Computed values

r2SCAN+rVV10 gives one Y atom on free-standing pristine monolayer 1T-SnS2 (where it lands, in a periodic sheet of 48 atoms) (remark: the spin state depends on the k-mesh) a HOMO energy relative to the vacuum level on the atom's side of -4.56 eV and an energy of the lowest unoccupied state referenced to the atom-side vacuum level of -4.47 eV.
r2SCAN+rVV10 gives single Na atom on freestanding h-BN monolayer with a 21.8° tilt grain boundary of pentagon-heptagon (5-7) pairs containing N-N bonds (deposited from above, final relaxed position, 96 atoms in the periodic sheet) (remark: the cell has a second, opposite boundary) a HOMO energy relative to the vacuum level on the atom's side of -3.13 eV and an energy of the lowest unoccupied state referenced to the atom-side vacuum level of -2.11 eV.
r2SCAN+rVV10 gives single Sb atom on free-standing monolayer 1H-WS₂ with a V_WS3 vacancy complex (one W and three neighbouring S, cut from the upper face) (deposited from above, final relaxed position, 77 atoms in the periodic sheet) a HOMO energy relative to the vacuum level on the atom's side of -5.40 eV and an energy of the lowest unoccupied state referenced to the atom-side vacuum level of -5.02 eV.
HSE06+rVV10 on r2SCAN+rVV10 geometries predicts that single Cr atom on free-standing monolayer 1H-WSe₂ with a V_WSe6 vacancy complex (one W and its six Se neighbours missing) (as-landed position, N_sheet = 74 with PBC) has a HOMO energy relative to the vacuum level on the atom's side of -5.59 eV and an energy of the lowest unoccupied state referenced to the atom-side vacuum level of -4.87 eV.
r2SCAN+rVV10 gives one Ti atom on free-standing monolayer 1H-WSe2 with a vacancy of one W and all its six Se neighbours (where it lands, in a periodic sheet of 74 atoms) a HOMO energy relative to the vacuum level on the atom's side of -5.34 eV and an energy of the lowest unoccupied state referenced to the atom-side vacuum level of -5.13 eV.
r2SCAN+rVV10 gives one Au atom on free-standing monolayer h-BN with a single N vacancy (where it lands from above, in a periodic sheet of 71 atoms) a HOMO energy relative to the vacuum level on the atom's side of -4.68 eV and an energy of the lowest unoccupied state referenced to the atom-side vacuum level of -2.06 eV.
r2SCAN+rVV10 gives single Li atom on free-standing monolayer 1H-WS₂ with a V_WS6 vacancy complex (one W and its six S neighbours missing) (as-landed position, N_sheet = 74 with PBC) a HOMO energy relative to the vacuum level on the atom's side of -5.65 eV and an energy of the lowest unoccupied state referenced to the atom-side vacuum level of -5.23 eV.
r2SCAN+rVV10 gives a lone platinum (Pt) atom on free-standing pristine monolayer h-BN, lattice stretched 4% in both in-plane directions (as-landed position, N_sheet = 72 with PBC) a HOMO energy relative to the vacuum level on the atom's side of -5.58 eV and an energy of the lowest unoccupied state referenced to the atom-side vacuum level of -3.34 eV.
HSE06+rVV10 on r2SCAN+rVV10 geometries gives one Sn atom on a free-standing trigonal-prismatic (1H) WSe₂ monolayer lacking one Se atom in the upper face and the Se atom directly beneath it (as-landed position, N_sheet = 79 with PBC) a HOMO energy relative to the vacuum level on the atom's side of -5.13 eV and an energy of the lowest unoccupied state referenced to the atom-side vacuum level of -4.19 eV.
r2SCAN+rVV10 gives one Bi atom on a free-standing octahedral (1T) SnS₂ monolayer missing one S atom from its upper face (deposited from above, final relaxed position, 47 atoms in the periodic sheet) a HOMO energy relative to the vacuum level on the atom's side of -5.99 eV and an energy of the lowest unoccupied state referenced to the atom-side vacuum level of -5.34 eV.
r2SCAN+rVV10 predicts that free-standing monolayer 1H-MoTe2 with one Te vacancy in the upper face (simulation cell: periodic layer of 62 atoms) has a highest filled level relative to the vacuum (upper face) of -5.10 eV and a lowest empty level relative to the vacuum (upper face) of -4.12 eV.
HSE06+rVV10 on r2SCAN+rVV10 geometries gives one Al atom on a substrate-free 1H-WS₂ single layer with an isolated S vacancy in the upper atomic plane of S (deposited from above, final relaxed position, 80 atoms in the periodic sheet) a HOMO energy relative to the vacuum level on the atom's side of -5.84 eV and an energy of the lowest unoccupied state referenced to the atom-side vacuum level of -4.57 eV.
HSE06+rVV10 on r2SCAN+rVV10 geometries gives Y adatom on a free-standing 1H-WS₂ monolayer with two neighbouring V_S2 column vacancies, top and bottom S missing in each (as-landed position, N_sheet = 77 with PBC) a HOMO energy relative to the vacuum level on the atom's side of -4.90 eV and an energy of the lowest unoccupied state referenced to the atom-side vacuum level of -4.11 eV.
r2SCAN+rVV10 gives one Pd atom on free-standing pristine monolayer 1H-MoTe2 (where it lands, in a periodic sheet of 63 atoms) a HOMO energy relative to the vacuum level on the atom's side of -4.99 eV and an energy of the lowest unoccupied state referenced to the atom-side vacuum level of -3.83 eV.
r2SCAN+rVV10 gives one Rh atom on free-standing pristine monolayer 1H-MoTe2 (where it lands, in a periodic sheet of 63 atoms) a HOMO energy relative to the vacuum level on the atom's side of -4.81 eV and an energy of the lowest unoccupied state referenced to the atom-side vacuum level of -4.52 eV.
r2SCAN+rVV10 predicts that one Pd adatom on freestanding perfect 1H-MoS₂ monolayer with the in-plane lattice expanded by 4% biaxially (as-landed position, N_sheet = 81 with PBC) has a HOMO energy relative to the vacuum level on the atom's side of -5.65 eV and an energy of the lowest unoccupied state referenced to the atom-side vacuum level of -4.84 eV.